Calculated properties

Formula	Symmetry	Case	Method	Remark	Result
4H-SiC	P63mc	B on C's site next to B on Si's site, 4H polytype, charge -1, spin 1/2, on the hexagonal site of Si and the quasi-cubic site of C, about Cs symmetry, nucleus: Si with 3 C at 1.89 to 1.91 Å and 1 B at 1.94 Å, 1.94 Å from the atom with the most spin	DD-PBE0 on HSE06 geometries	-	net spin on the atom (in its Voronoi cell) 0.010 electrons
elementary step CH_ads → C_ads + H_ads at the Al-terminated RuAl(100) surface	-	-	optB88-vdW//rev-vdW-DF2	the same calculation in rev-vdW-DF2 missed its lab check; the barrier may be too low, as DFT didn't follow the whole path	activation barrier from the adsorbed reactant 1.48 eV
gas-phase reaction [Ga(OtBu)3]2 → 2 Ga(OtBu)3	-	-	a collision-limit estimate on PBE0-D3(BJ)	not checked against measurements	log10 of an upper bound on the high-pressure rate constant in s⁻¹ (200 °C) -0.8; log10 of an upper bound on the high-pressure rate constant in s⁻¹ (300 °C) 2.9; log10 of an upper bound on the high-pressure rate constant in s⁻¹ (400 °C) 5.5
amorphous oxide of Ga and Zn in the atomic ratio 2:1	-	Ga atom (bonded to 5 O; 2.88 Å from the defect) at interstitial H (charge -1; as a hydroxyl; nearest metals Ga at 2.4 Å, Zn at 2.4 Å, Ga at 2.7 Å, Ga at 2.9 Å and Ga at 2.9 Å)	HSE06 on r2SCAN geometries	such values missed their lab check; a learned potential made the glass; metals trap two of the electrons, and in HSE06 such forms are almost never as stable as charge +1; includes a lasting rearrangement of the glass; the sign means little, as η is near 1	quadrupole coupling C_Q of ⁷¹Ga 18.4 MHz
the reaction Co(CH2CHCH2)(CO)* → Co(CH2CHCH2)* + CO* on Co/Si-terminated CoSi(100)	-	-	optB88-vdW//rev-vdW-DF2	this method puts whole depositions too far uphill	reaction energy (each species adsorbed separately) -0.16 eV
β-Si3N4(0001) functionalized with NH2 at 6.0/nm² and NH at 6.0/nm²	-	band of the bend of CH bonded to two C and Hf (the 4th highest in wavenumber of 5 such; 5 modes per cell) at the reacting site after the step N-H* + Hf(MeCp)2Me(OMe) → N-Hf(MeCp)2(OMe)* + CH4, 1.5 nm² cell	r2SCAN+rVV10	not checked against measurements; the product may have lower forms	infrared intensity (per cell, field normal to the surface) 37 km/mol
reaction Ti(CH3)2(Cp)* → Ti(CH3)(Cp)* + CH3* on N/Ti-terminated TiN(100)	-	-	optB88-vdW//rev-vdW-DF2	the same calculation in rev-vdW-DF2 missed its lab check	activation barrier from the adsorbed reactant 1.13 eV
amorphous 1:3:6 indium-gallium-zinc oxide	-	Zn atom (bonded to 4 O; 3.01 Å from the defect) at interstitial H (charge -1; as H on metal; nearest metals Zn at 1.6 Å, Zn at 1.7 Å, Ga at 2.3 Å, Zn at 2.9 Å and Zn at 3.0 Å)	r2SCAN	not checked against measurements; a learned potential made the glass; usually not the lowest form at this charge; without the cell's charged background, about 0.2 eV higher per unit of positive charge; with the core hole its sign may differ	initial-state Zn 1s binding-energy shift (relative to its element's mean in the defect-free film) -0.29 eV; initial-state Zn 1s binding-energy shift (relative to the same atom without the defect) -0.04 eV
gaseous GeH2(CF3)	-	name: dihydrido(trifluoromethyl)germanium	CCSD(T)//ωB97X-D3(BJ)	not checked against measurements	vertical ionization energy 9.38 eV; adiabatic ionization energy 8.44 eV; vertical electron affinity 1.73 eV; adiabatic electron affinity 2.46 eV; anion vertical detachment energy 3.12 eV
SiOCH, modeled as methylated amorphous SiO2 with 2.8 Si-CH3 and 1.4 OH per nm²	-	reaction O-H* + SiMe2(tBu)(NMe2) → O-SiMe2(tBu)* + HNMe2 (SiMe2(tBu)(NMe2) = (tert-butyl)(dimethylamino)dimethylsilane), 1.45 nm² cell, gas at 10 Pa	transition-state theory on ωB97M-V//r2SCAN+rVV10	r2SCAN+rVV10 missed its lab check on sticking probabilities; one patch of a glass that a learned potential made; the slab may have a lower form	Arrhenius activation energy of the reaction from the adsorbed state (250 °C) 0.58 eV; log10 of the rate constant of the reaction from the adsorbed state in s⁻¹ (250 °C) 5.9; log10 of the reverse rate constant in s⁻¹ (250 °C) -1.7; log10 of the reaction probability per collision (250 °C) -6.0
wurtzite-structure Al0.67Sc0.33N with 8.33% of its cation sites occupied by La	-	(0001) film at 0% biaxial strain, one quasi-random Al28Sc16La4N48 cell, single domain	r2SCAN+rVV10	-	clamped-ion piezoelectric constant e33 -0.56 C/m²; internal-strain part of the piezoelectric constant e33 2.96 C/m²; clamped-ion elastic constant C33 348 GPa
N_2O≡Si dangling bond near the Si(001)/Si4O5N2 interface	-	4.1 Å into the amorphous Si4O5N2 from interface 1, total charge 0, reaction: Si-F + H2O → Si-OH + HF	HSE06 + transition-state theory with a kT/h prefactor	one path at one site in one model; an end point may not be fully relaxed; the products have a lower arrangement; not checked against measurements	log10 of the zero-point-corrected reverse rate per second (at 125 °C) 3.3; log10 of the zero-point-corrected reverse rate per second (at 400 °C) 7.4
H_i defect in amorphous In-Zn oxide, cation ratio In:Zn = 2:1	-	mean over sites	HSE06 (relaxed in HSE06)	a learned potential made the glass; not checked against measurements	lowest single-hop barrier (charge +1, the proton moves to another O) 0.74 eV
bare Si(100), with buckled dimers (p(2×2))	-	O atom (in OS; bonded to S, and to Si of the surface) of reacted SOCl2 (split into OS (on Si) and 2 × Cl (on Si)), coverage 0.85 per nm²	HSE06 ΔSCF on r2SCAN+rVV10 geometries	not checked against measurements; other products may be lower	core-level O 1s binding-energy shift (relative to O bonded to S in gaseous SOCl2) -2.77 eV
hydroxylated bixbyite In2O3(111) (3.4 bridging OH nm⁻²) after exchange of 3.4 OH nm⁻² for F	-	reaction OH(surface) + HF(g) → F(surface) + H2O(g), 1.78 nm² cell	RPBE//r2SCAN+rVV10	not checked against measurements	mean reaction energy (from zero up to this coverage) -0.37 eV; mean reaction energy (from 2.3 per nm² up to this coverage) -0.24 eV
Mo5Si3	I4/mcm	(100) surface, outer planes as cut: Mo2/Mo2Si2/Mo2/Si2 at depths of 0.0/0.7/1.5/2.4 Å, axes: 9.7 × 9.7 × 4.9 Å	rev-vdW-DF2	not checked against measurements	work function 4.47 eV
an antiparallel bilayer of ZrSe2 sliding from AbC AcB to AbC BaC stacking	-	under a vertical pressure of 8 GPa, sites lettered from the bottom, anions in capitals	optB86b-vdW	not checked against measurements; sensitive to the choice of valence shells	energy of a shear domain wall (Frenkel-Kontorova model) 1.308 eV/nm; energy of a tensile domain wall (Frenkel-Kontorova model) 2.058 eV/nm; width of a tensile domain wall (Frenkel-Kontorova model) 3.21 nm
F_O defect in a-Ga-Zn-O (Ga/Zn = 1/5)	-	at an O site originally bonded to Zn at 1.88 Å, Zn at 1.90 Å, Ga at 1.98 Å, Fermi level at the conduction band minimum, against ½F2 and ½O2	HISS	a learned potential made the glass; not checked against measurements; one site in one model	formation energy (charge +1) -1.02 eV; formation energy (charge -1) 0.43 eV
SiH2 adsorbed on amorphous HfO2 with 6.7 OH per nm²	-	coverage 0.84 per nm², intact	rev-vdW-DF2//r2SCAN+rVV10	not checked against measurements; one small patch, and a learned potential made the glass; at best metastable, as a reacted form is lower in r2SCAN+rVV10; a bond of the surface opens	adsorption energy (negative if bound) -0.79 eV
amorphous oxide of In and Zn in the atomic ratio 1:3	-	In atom (bonded to 5 O at 2.03 to 2.26 Å), defect-free, quenched sample 3	r2SCAN with semicore states	such values missed their lab check, which had only other elements; a learned potential made the glass	quadrupole coupling C_Q of ¹¹⁵In -316 MHz
chlorine replacing one molybdenum atom 1.7 Å beneath the silicon-terminated (10-11) face of hexagonal MoSi2	-	Cl relaxes off the site	RPBE on rescaled rev-vdW-DF2 geometries	the same calculation in rev-vdW-DF2 missed its lab check on pure metals; a host atom moved far off its site; metastable, as a structure with a displaced host atom lies lower	substitution energy (Cl taken from gaseous HCl minus ½ H2, Mo returned to solid Mo) 2.32 eV
the third transition state in the aqueous cleavage of the Si-N bond of SiF3-N(SiH3)2 (a cluster model of silicon nitride) by H3PO4	-	3 further explicit waters, etchant at 1 mol/L, associative path; at this point: Si-N breaks	B3LYP-D4/C-PCM	-	Si-N distance (bond to the leaving group) 2.581 Å; magnitude of the imaginary frequency 91 cm-1
NH adsorbed on Ru(0001)-(2×2)-O with 0.25 ML O in hcp hollows	-	coverage 0.99 per nm², intact	vdW-DF2	-	shortest bond from adsorbate N to surface Ru 2.04 Å
a-Al2O3 with a surface OH coverage of 7.2 per nm²	-	reaction O-H* + AlMe3 → O-AlMe2* + CH4 (AlMe3 = trimethylaluminium) at a full inhibitor layer of acetic acid (bound by AcOH + OH* → C2H3O2* + H2O; 5.4 per nm²), 1.11 nm² cell	HSE06-D3(BJ)//r2SCAN+rVV10	not checked against measurements; from a constrained structure, not a true saddle; one patch of a glass that a learned potential made; the reference layer relaxed to a lower form; the slab has a lower form	transition-state energy (relative to the separated reactants) 0.12 eV; activation barrier (from the adsorbed state) 1.40 eV; shift of the transition-state energy by the inhibitor (inhibited less uninhibited surface, each at its best site) 1.57 eV